{"formula": "V_O defect in amorphous InGaZnO4 with a low density of 5.53 g/cm³", "case": "mean of 3 O sites, each with 3 In + 1 Ga nearest neighbours, E_F = CBM, against ½O2", "xc": "DFT-HSE06", "remark": "a learned potential made the glass; not checked against measurements", "formation energy (charge +2) [eV]": 3.62}
{"formula": "one H sitting in an O vacancy of amorphous In-Zn oxide having In:Zn = 5:1", "case": "mean over 6 sites with 4 In around the site, Fermi level at the conduction band minimum, against ½O2 and ½H2", "xc": "DFT-HSE06", "remark": "a learned potential made the glass; not checked against measurements", "formation energy (charge +1) [eV]": 2.54}
{"formula": "Mo(CH3C(CH2)(CH3)N)((CH3)3CN) adsorbed on Mo(110)", "xc": "r²SCAN+rVV10//rev-vdW-DF2", "remark": "the same calculation in rev-vdW-DF2 missed its lab check; a ligand is bound by another atom than usual", "formation energy (against Mo(s), CH4(g), NH3(g) and H2(g)) [eV]": 3.38}
{"formula": "Ru(10-11) with adsorbed CCHCHCHCCHC", "xc": "optB88-vdW//rev-vdW-DF2", "remark": "the same calculation in rev-vdW-DF2 missed its lab check", "formation energy (against CH4(g) and H2(g)) [eV]": 5.62}
{"formula": "F on O's site in amorphous In-Ga-Zn oxide (In:Ga:Zn = 1:1:2)", "case": "at an O site originally bonded to Ga at 1.83 Å, Zn at 1.95 Å, Zn at 1.97 Å, Zn at 2.05 Å, Fermi level at the conduction band minimum, against ½F2 and ½O2", "xc": "HSE06 (relaxed in HSE06)", "remark": "a learned potential made the glass; not checked against measurements; one site in one model", "formation energy (charge +1) [eV]": -0.31}
{"formula": "Ir(111) with adsorbed CH3CNCH", "xc": "optB88-vdW//rev-vdW-DF2", "remark": "the same calculation in rev-vdW-DF2 missed its lab check", "formation energy (against CH4(g), NH3(g) and H2(g)) [eV]": 3.06}
{"formula": "interstitial F in amorphous In-Ga-Zn-O with an In:Ga:Zn atomic ratio of 1:3:6", "case": "at a site where it rests at charge -1 as a fluoride ion, with F bonded to Zn at 2.06 Å, Ga at 2.17 Å, Zn at 2.19 Å, Zn at 2.37 Å, Fermi level at the conduction band minimum, against ½F2", "xc": "HSE06 (relaxed in HSE06)", "remark": "a learned potential made the glass; not checked against measurements; one site in one model", "formation energy (charge -1) [eV]": -2.95}
{"formula": "Rh(PF3)2 on MnP-type RhSi(011), Si-terminated, in the b < a < c axis setting", "xc": "rev-vdW-DF2", "remark": "this method missed its lab check", "formation energy (against Rh(s), HF(g), PH3(g) and H2(g)) [eV]": -5.73}
{"formula": "Cl_O defect in a-In-Ga-Zn-O with a cation ratio of In:Ga:Zn = 1:1:4", "case": "mean over sites, Fermi level at the conduction band minimum, against ½Cl2 and ½O2", "xc": "HISS", "remark": "a learned potential made the glass; not checked against measurements", "formation energy (charge +1) [eV]": 1.87}
{"formula": "SiBr2I on Si-terminated tetragonal MoSi2(112)", "xc": "r²SCAN+rVV10//rev-vdW-DF2", "remark": "the same calculation in rev-vdW-DF2 missed its lab check", "formation energy (against HBr(g), SiH4(g), HI(g) and H2(g)) [eV]": -3.73}
{"formula": "cyclo[C(CH2CH3)(SiH2)CHCHCHCH] adsorbate on the Si-terminated (111) surface of CoSi2", "xc": "RPBE//rev-vdW-DF2", "remark": "the same calculation in rev-vdW-DF2 missed its lab check", "formation energy (against CH4(g), SiH4(g) and H2(g)) [eV]": 8.42}
{"formula": "Al(hfac)(CH3) adsorbed on Rh(111)", "case": "hfac: hexafluoroacetylacetonate", "xc": "optB88-vdW//rev-vdW-DF2", "remark": "the same calculation in rev-vdW-DF2 missed its lab check", "formation energy (against Al(s), CH4(g), H2O(g), HF(g) and H2(g)) [eV]": 5.34}
{"formula": "TaCl adsorbed on the nitrogen-terminated (10-11) face of epsilon-phase TaN", "xc": "r²SCAN+rVV10//rev-vdW-DF2", "remark": "the same calculation in rev-vdW-DF2 missed its lab check", "formation energy (against Ta(s), HCl(g) and H2(g)) [eV]": -1.46}
{"formula": "interstitial H near the GeO2/Ge(001) interface", "case": "3.7 Å into the amorphous GeO2 from interface 1, bonded to 1 O at charge +1, bonded to 1 O at charge -1, Fermi level at the VBM of Ge, against H2 molecules", "xc": "HISS", "remark": "one site in one model; not checked against measurements", "formation energy (charge +1) [eV]": 0.01}
{"formula": "SiI2OCH3 adsorbed on Si-terminated NbSi2(10-12)", "xc": "optB88-vdW//rev-vdW-DF2", "remark": "the same calculation in rev-vdW-DF2 missed its lab check; some starts fell apart, so it may be short-lived", "formation energy (against CH4(g), H2O(g), SiH4(g), HI(g) and H2(g)) [eV]": -2.69}
{"formula": "atomic Si adsorbed on Si/Ti-terminated C54-TiSi2(131) (axes a < b < c)", "xc": "optB88-vdW//rev-vdW-DF2", "remark": "the same calculation in rev-vdW-DF2 missed its lab check", "formation energy (against SiH4(g) and H2(g)) [eV]": -0.71}
{"formula": "Al(CH3)2Cp adsorbed on Al-terminated RuAl(100)", "xc": "rev-vdW-DF2", "remark": "this method missed its lab check", "formation energy (against Al(CH3)2Cp(g)) [eV]": -1.62, "formation energy (against Al(s), CH4(g) and H2(g)) [eV]": 5.42}
{"formula": "Ir(EtCp) adsorbed on Al/Ir-terminated IrAl(110)", "xc": "optB88-vdW//rev-vdW-DF2", "remark": "the same calculation in rev-vdW-DF2 missed its lab check", "formation energy (against Ir(s), CH4(g) and H2(g)) [eV]": 6.22}
{"formula": "F on O's site in amorphous In-Ga oxide (In:Ga = 3:1)", "case": "at an O site originally bonded to Ga at 1.91 Å, In at 2.20 Å, In at 2.21 Å, In at 2.33 Å, Fermi level at the conduction band minimum, against ½F2 and ½O2", "xc": "DFT-HSE06", "remark": "a learned potential made the glass; not checked against measurements; one site in one model", "formation energy (charge +1) [eV]": -0.87, "formation energy (charge -1) [eV]": 0.72}
{"formula": "CH3CH(CH3)O adsorbed at the Al-terminated γ-TiAl(110) surface", "xc": "r²SCAN+rVV10//rev-vdW-DF2", "remark": "the same calculation in rev-vdW-DF2 missed its lab check; the slab's lower magnetic state isn't used", "formation energy (against CH4(g), H2O(g) and H2(g)) [eV]": 0.83}
{"formula": "interstitial oxygen in amorphous indium zinc oxide (In:Zn = 1:2)", "case": "at a site where it rests at charge 0 as a peroxide ion, with O bonded to In at 2.23 Å, In at 2.32 Å, and O bonded to In at 2.19 Å, In at 2.29 Å, In at 2.41 Å, Fermi level at the conduction band minimum, against ½O2", "xc": "DFT-HSE06", "remark": "a learned potential made the glass; not checked against measurements, and a related check on crystals missed; one site in one model", "formation energy (charge 0) [eV]": 0.82, "formation energy (charge -2) [eV]": -0.61}
{"formula": "CHCN/NiSi2(111) (Si-terminated)", "xc": "RPBE//rev-vdW-DF2", "remark": "the same calculation in rev-vdW-DF2 missed its lab check", "formation energy (against CH4(g), NH3(g) and H2(g)) [eV]": 4.29}
{"formula": "Ni(111) with adsorbed CHNC", "xc": "rev-vdW-DF2", "remark": "this method missed its lab check", "formation energy (against CH4(g), NH3(g) and H2(g)) [eV]": 3.82}
{"formula": "N_O defect in a-In-Ga-Zn-O with a cation ratio of In:Ga:Zn = 3:2:1", "case": "O site, originally CN = 4 with r(O–Ga) = 1.85, 1.97 Å and r(O–In) = 2.25, 2.63 Å, E_C − E_F = 0, w.r.t. ½N2 and ½O2", "xc": "DD-PBE0", "remark": "a learned potential made the glass; not checked against measurements, and a related check on crystals missed; a single hole may be bound too weakly; one site in one model", "formation energy (charge 0) [eV]": 4.58}